Calculated properties

compound & space group & case & method & remark & vertical emission energy if radiative (electron capture at charge +5) [eV] & vertical photoionization energy (hole release from charge +5) [eV] \\
\hline
InGaZnO4 & P2/m & S on O's site, with its cations ordered, on the O site with 1 Ga + 3 In neighbours at a mean 2.15 Å, net spin 1 μB at charge +5 and 0 μB at charge +4, in a metastable form at charge +4 & r²SCAN & it has rearranged away from the named sites; one charge is never the lowest (negative U); an unsure charge correction; one charge would lose its carrier to a band; such energies were too low in their lab check & 1.08 & 0.71 \\